First-principles data

Measurements on SiO2 (quartz, P3121) find a band gap of 9.0 eV (approximate). We ran r²SCAN on SiO2 in P6_222, no. 180 and found that its theoretical band gap is 6.08 eV.